| formula | symmetry | method | result |
|---|---|---|---|
| Mg₂FeWO₆ | P2₁/c | r2SCAN+U | hole mass (along b) 24 m_e; hole mass (at 24° from the normal to the bc plane) 27 m_e |
| LaCrSeO6 | P-31c | r2SCAN+U | electron density of states mass 4.5 m_e; effective density of conduction states at 300 K 2.4e+20 per cm³; distance to the next conduction band of its spin 0.06 eV; hole mass 14 m_e; hole density of states mass 12 m_e; effective density of valence states at 300 K 1.1e+21 per cm³ |
| Ca6Ag5 | Immm | r2SCAN meta-GGA | width of hyperbolic range 0.00 eV; mean interband ε2 from 800 to 2500 nm 27 |
| Zn₂InVO₆ | C2/c | r2SCAN meta-GGA | energy above hull 80 meV/atom; cohesive energy 4.65 eV/atom; density 5.29 g/cm³ |